Calculated properties

## BN0.929As0.071 [P63/mmc], random alloy
r2SCAN+rVV10 results
remark: The cell didn't keep the structure that is given, since its atoms moved up to 2.0 Å from their sites and it was strained by 18%, so its values are those of a distorted form
volume: 11.2 Å³/atom

## pyrite-type magnesium ditelluride [Pa-3], (210)-oriented surface, terminated by half a layer of Te, with half a layer of Mg, half a layer of Te and Te beneath
r2SCAN+rVV10 results
outer atoms move out from slab middle (Te): 0.00 Å

## rutile germanium dioxide, Al on the Ge site next to a H interstitial (Al_Ge–H_i)
DFT-HSE06 results
binding energy (positive if they attract) (Al_Ge(-1) + H_i(+1) → Al_Ge–H_i(0)): 0.57 eV

## BaAl4S7 [Pmn21], K on Ba's site, in the growth that favours it most
r2SCAN with HSE06 band edges results
formation energy with Fermi level at valence band top (charge +3): 0.03 eV
formation energy with Fermi level at valence band top (charge +2): 0.80 eV
formation energy with Fermi level at valence band top (charge 0): 0.83 eV
formation energy with Fermi level at valence band top (charge -1): 1.71 eV

## Bi2O9W2 [Pbcn], N on the O site (N_O), 8d site (0.09, 0.47, 0.99), growth conditions most favorable to the defect
r2SCAN with HSE06 band edges results
formation energy with Fermi level at valence band top (charge +3): -0.29 eV
formation energy with Fermi level at valence band top (charge +2): 0.56 eV
formation energy with Fermi level at valence band top (charge 0): 3.31 eV
formation energy with Fermi level at valence band top (charge -1): 4.50 eV

## CuGaOS [P21/c], N on the O site (N_O), in the growth environment that most promotes this defect
r2SCAN with HSE06 band edges results
formation energy with Fermi level at valence band top (charge 0): 2.26 eV
formation energy with Fermi level at valence band top (charge -1): 2.39 eV

## Ba2Se4Si [P21/m], Si antisite on the Se site (Si_Se), on the 2e position, fractional coordinates 0.59, 0.25, 0.36
DFT-HSE06 results
transition level above valence band (+2/+1): 0.63 eV
transition level below conduction band (+2/+1): 2.62 eV
transition level above valence band (+1/0): 1.45 eV
transition level below conduction band (+1/0): 1.80 eV
transition level above valence band (0/-1): 1.89 eV
transition level below conduction band (0/-1): 1.36 eV

## CsTbP4O12 [P21], (001) surface, ending in O (out of 3 O) over P, 2 O (out of 3 O) and CsO
DFT-r2SCAN results
remark: 4f levels left out
filled surface states above valence top: 0.39 eV
tensile surface stress averaged over directions: 0.4 N/m

## O7RuSr3Ti [I4mm], (001)-oriented surface, O-terminated, with Sr beneath
DFT-r2SCAN results
work function: 2.25 eV

## Sr2P4O12·6H2O [P-1], (001)-oriented surface, H-terminated, with O, H, H and O beneath, from the bulk band edges
DFT-r2SCAN results
electron affinity: 1.26 eV

## PdSi3Y2 [Fmmm], (111)-oriented surface, terminated by 2 Si, with 2 Y beneath
DFT-r2SCAN results
work function: 4.00 eV

## C12H14CaN8 [P21/c]
r2SCAN+rVV10 results
layer electron affinity: 0.38 eV
layer thickness between outermost nuclei: 6.95 Å
layer spacing in the crystal: 8.06 Å
shortest contact between layers: 2.18 Å

## SrSi7P10 [P1], Li on Sr's site, in the growth that favours it most
r2SCAN with HSE06 band edges results
formation energy with Fermi level in mid gap: 1.13 eV

## Ge(Se0.625S0.375)2 [Fdd2], configurationally random alloy
DFT-HSE06 results
calculated band gap: 2.73 eV

## Cu2GeHgS3Se [Cm], S antisite on the Se site (S_Se), in the growth environment that most promotes this defect
r2SCAN with HSE06 band edges results
formation energy with Fermi level at valence band top (charge 0): -0.08 eV

## KLYF [P21/c], Mg on the Li site (Mg_Li), in the growth environment that most promotes this defect
r2SCAN with HSE06 band edges results
remark: further charges may be stable
formation energy with Fermi level in mid gap: -1.68 eV